* Cl on O's site in amorphous In-Zn oxide (In:Zn = 1:5), Fermi level at the conduction band minimum, against ½Cl2 and ½O2: HISS (remark: a learned potential made the glass; not checked against measurements; some sites trap no further electrons) standard deviation over sites of the formation energy (charge +1) 0.39 eV